Calculated properties

| Formula | Symmetry | Method | Remark | Result |
|---|---|---|---|---|
| Pd7Fe | Fm-3m, cubic | PBEsol | - | length of lattice vector a 7.704 Å; mass density 11.63 g/cm3; mean nearest-neighbour distance 2.724 Å; shortest Fe–X distance (X in the first shell) 2.724 Å; maximum distance from Fe to its first-shell neighbors 2.724 Å |
| Al2La2ZnMg | Immm, orthorhombic | PBEsol | without LO-TO splitting | highest optical phonon frequency at Γ 319 cm⁻¹ |